First-principles data

- zinc-blende indium phosphide (No. 216), rhodium-on-indium substitution, total spin moment of 2 μB in the 0 charge state and 3 μB in the -1 charge state: HSE06 (remark: the spin is unsure) mass-weighted displacement ΔQ between the charge states (0/-1) 2.51 amu^½ Å, largest displacement of an atom between the charge states (0/-1) 0.13 Å
- wurtzite gallium nitride, tin-hydrogen pair (Sn<sub>Ga</sub>–H<sub>i</sub>), spin magnetic moments of 1 and 0 μB in charge states +1 and 0, respectively, metastable in charge state +1: r2SCAN (remark: one charge is never the lowest (negative U)) mass-weighted displacement ΔQ between the charge states (+1/0) 1.89 amu^½ Å, largest displacement of an atom between the charge states (+1/0) 0.23 Å